We ran r²SCAN on HSE06 geometries on Tc_Al in aluminium nitride (AlN) (charge -2, spin 2, about Cs symmetry, nucleus: Al with 4 N at 1.81 to 1.90 Å, 3.24 Å from the atom with the most spin) (remark: the isotropic part lacks core polarization) and found that its isotropic ²⁷Al hyperfine coupling a is 4.91 MHz and its axial ²⁷Al hyperfine coupling b (A∥ = a + 2b) is 0.53 MHz. We ran PBEsol on HSE06 geometries on the Zn_Al–N_O center in alpha-aluminium oxide (space group R3̄c, #167) (charge -1, spin 1/2, about C1 symmetry, nucleus: Al with 5 O at 1.87 to 1.98 Å and 1 N at 1.88 Å, 1.88 Å from the atom with the most spin) (remark: the isotropic part lacks core polarization) and found that its isotropic ²⁷Al hyperfine coupling a is -24.6 MHz and its axial ²⁷Al hyperfine coupling b (A∥ = a + 2b) is 1.14 MHz.